{"formula": "Hg3TeS2", "sg": "Cc", "case": "Te vacancy", "xc": "HSE", "remark": "further charges may be stable", "(2+/+) level relative to the valence band maximum [eV]": 0.11, "(2+/+) level's depth below the conduction band minimum [eV]": 0.01, "(+/0) level relative to the valence band maximum [eV]": 0.12, "donor ionization energy (+/0) [eV]": 0.00}
{"formula": "scheelite-type calcium molybdenum oxide", "sg": "I41/a, no. 88", "case": "Ca_Mo–Mo_Ca double antisite, charge: 0", "xc": "r²SCAN", "remark": "ends as another defect, in which an exchanged atom lies far from the site that it was given", "defect formation energy E_form of a closely spaced antisite pair [eV]": 5.68}
{"formula": "Be4Te3Se", "sg": "P-4m2, no. 115", "case": "H_i center", "xc": "DD-RSH-CAM", "(+/−) level relative to the valence band maximum [eV]": 1.13, "(+/−) level's depth below the conduction band minimum [eV]": 1.78}
{"formula": "rubidium chloroplatinate", "sg": "Fm-3m, no. 225", "case": "Rb_i center", "xc": "r2SCAN+rVV10 with HSE06 band edges", "remark": "further charges may be stable", "PL FWHM (300 K, hole capture, initial charge 0) [eV]": 0.47}
{"formula": "zirconium copper phosphide (Zr4CuP)", "sg": "P4/mcc, no. 124", "case": "(001) surface, outermost layer a half layer of CuP, subsurface 4 Zr", "xc": "r²SCAN", "work function φ [eV]": 4.11}
{"formula": "(TixV1−x)2GeC (x = 0.25)", "sg": "P63/mmc, no. 194", "case": "randomly substituted solid solution", "xc": "r²SCAN", "mixing energy [meV per atom]": 6.5, "regular solution parameter Ω [eV per shared site]": 0.069, "mass per unit volume [g/cm³]": 6.35, "relative excess volume V^E/V_Vegard [%]": -0.2}
{"formula": "CaRhO3", "sg": "Cmcm", "xc": "r²SCAN", "volume per atom [Å^3/atom]": 11.1}
{"formula": "KDy(SO4)2·H2O", "sg": "P21/c", "case": "(011) surface, ending in H over 2 O (out of O2H), half a plane of K2O2H2, H (out of O2H) and O", "xc": "r²SCAN", "remark": "4f levels left out", "E − E_VBM of occupied surface states [eV]": 0.70, "tensile surface stress τ averaged over in-plane directions [N/m]": 0.3}
{"formula": "SrZnC2O6", "sg": "R-3, no. 148", "case": "(10-14) surface, outermost layer O, subsurface O and C", "xc": "r²SCAN", "E − E_VBM of occupied surface states [eV]": 0.21, "tensile surface stress τ averaged over in-plane directions [N/m]": 1.5}
{"formula": "bismuth pyrotitanate", "sg": "C2/m, no. 12", "case": "N_O center, site 4i at 0.39 0 0.77, in the growth that favours it most", "xc": "r2SCAN with HSE06 band edges", "remark": "further charges may be stable", "formation energy (EF = Eg/2) [eV]": 2.52}
{"formula": "Ba3TeS2", "sg": "P-3m1, no. 164", "case": "(10-10) surface, outermost layer Ba (out of BaS), subsurface S (out of BaS) and BaTe, from the bulk band edges", "xc": "HSE", "EA [eV]": 0.40}
{"formula": "lanthanum yttrium sulfide", "sg": "P21/m, no. 11", "case": "(001) surface, outermost layer La, subsurface S, from the bulk band edges", "xc": "HSE", "ionization potential [eV]": 5.13}
{"formula": "elemental silicon", "case": "migration of the vanadium interstitial, neutral charge state, unpaired electrons: 1", "xc": "RPA+ on r2SCAN's orbitals", "remark": "If the spin changes on the way, to 5 unpaired electrons, the barrier in r2SCAN could be as low as 1.18 eV; In HSE06 the form with 5 unpaired electrons is 0.09 eV lower, and its own barrier is 1.00 eV; If the spin changes on the way, to 3 unpaired electrons, the barrier in r2SCAN could be as low as 1.38 eV; If the spin changes on the way, to 3 unpaired electrons, the barrier in HSE06 could be as low as 1.12 eV", "3D migration barrier [eV]": 1.77}
{"formula": "cubic Y2O3", "sg": "Ia-3", "case": "vacancy of O next to a vacancy of O", "xc": "r²SCAN", "ΔE relative to the closest pair (lowest found, q = +4, d = 3.93 Å) [eV]": 0.11, "ΔE relative to the closest pair (lowest found, q = +4, d = 4.55 Å) [eV]": 0.66, "ΔE relative to the closest pair (lowest found, q = +4, d = 4.67 Å) [eV]": -0.04, "ΔE relative to the closest pair (lowest found, q = +4, d = 4.87 Å) [eV]": -0.25}
{"formula": "EuUI6", "sg": "C2/c", "case": "(010) surface, ending in 2 I over EuUI4", "xc": "r2SCAN+rVV10", "change in distance of the outermost I atoms from the slab midplane on relaxation [angstrom]": -0.03}
{"formula": "Hg5Te4Se", "sg": "R3m", "case": "(11-20) surface, ending in Hg5Te4Se over Hg5Te4Se", "xc": "r2SCAN+rVV10", "tensile surface stress τ averaged over in-plane directions [N/m]": 0.3}
{"formula": "zinc gallium sulfide", "sg": "P-42m, no. 111", "case": "self-trapped hole (STH)", "xc": "r²SCAN", "remark": "no self-trapped carrier was found", "polaron binding energy [eV]": 0.00}
{"formula": "lead tin telluride (Pb7SnTe8)", "sg": "Fm-3m, no. 225", "case": "(311) surface, outermost layer a half layer of Pb, subsurface 4 Te, from the bulk band edges", "xc": "HSE", "EA [eV]": 3.57}
{"formula": "Ba2Nb6O21Te2", "sg": "C2/m, no. 12", "case": "(20-1) surface, outermost layer a half layer of O, subsurface 3 O", "xc": "r²SCAN", "E − E_VBM of occupied surface states [eV]": 0.12, "tensile surface stress τ averaged over in-plane directions [N/m]": 1.7}
{"formula": "Sr5SeS4", "sg": "C2/m, no. 12", "case": "H_i center, in the growth that favours it most", "xc": "r2SCAN+rVV10 with HSE06 band edges", "formation energy (charge +1, Fermi level at VBM) [eV]": 0.07, "formation energy (charge -1, Fermi level at VBM) [eV]": 4.04}
{"formula": "K6Si2O7", "sg": "P21/c, no. 14", "case": "V_O center, site 4e at 0.43 0.66 0.63", "xc": "DD-RSH-CAM", "remark": "further charges may be stable", "(2+/0) level relative to the valence band maximum [eV]": 5.04, "(2+/0) level's depth below the conduction band minimum [eV]": 2.89}
{"formula": "magnesium cadmium telluride (MgCd7Te8)", "sg": "F-43m, no. 216", "case": "Li_Mg center, in the growth that favours it most", "xc": "r2SCAN+rVV10 with HSE06 band edges", "formation energy (charge +1, Fermi level at VBM) [eV]": 1.25, "formation energy (charge 0, Fermi level at VBM) [eV]": 0.99, "formation energy (charge -1, Fermi level at VBM) [eV]": 1.08}
{"formula": "VAgOF4", "sg": "P21/c, no. 14", "case": "(001) surface, outermost layer F, subsurface O, from the bulk band edges", "xc": "r²SCAN", "EA [eV]": 5.62}
{"formula": "FeSnZr", "sg": "I4/mcm, no. 140", "case": "randomly substituted solid solution", "xc": "r²SCAN", "remark": "The cell didn't keep the structure that is given, since it was strained by 4%, so its values are those of a distorted form", "average magnitude of the local Fe spin moment (atomic spheres) [μ_B]": 2.43, "average magnitude of the local Zr spin moment (atomic spheres) [μ_B]": 0.08}